| Crystal | Symmetry | Functional | Result |
|---|---|---|---|
| hexagonal UGa$_{2}$ | P6/mmm | r²SCAN | spectral reflectance R(λ) at 450 nm 48 %; spectral reflectance R(λ) at 550 nm 52 %; spectral reflectance R(λ) at 633 nm 52 %; spectral reflectance R(λ) at 650 nm 51 % |
| monoclinic Sr(HF$_{2}$)F | P2$_{1}$/c | r²SCAN | E$_{form}$ -3.2 eV/atom |
| tetragonal MgTaRhIr | I$\bar{4}$m2 | r²SCAN | volume-normalised absorption cross-section of a small spherical particle in water over 400–700 nm 11 μm²/μm³; volume-normalised absorption cross-section of a small spherical particle in water over 700–1350 nm 4.6 μm²/μm³ |
| CoNiPd6 | P4/mmm | r²SCAN | density of electronic states at ε$_{F}$ 1.14 per eV per atom |